Calculated properties

HISS gives the (101) surface of RhNi2Al3 in P4/mmm (13.8 Å film) a work function of 4.32 eV.
DFT-r2SCAN gives the (101) surface plane of VMn₅Ga₄ intermetallic in P4/mmm (slab thickness = 11.1 Å) (remark: doubtful) a work function of 4.08 eV.